Computed values

compound & method & remark & energy of reaction with all species adsorbed separately [eV] \\
\hline
surface reaction MoO((CH$_{3}$)$_{3}$CN)(ads) → Mo((CH$_{3}$)$_{3}$CN)(ads) + O(ads) on Mo(321) & r2SCAN+rVV10//rev-vdW-DF2 & this method puts whole depositions too far uphill & 0.14 \\